hexagonal PbTe (P63/mmc) by r2SCAN → theoretical smallest direct gap 0.480 eV; vs measured: PbTe (rocksalt, Fm-3m): smallest direct gap 0.32 eV (300 K)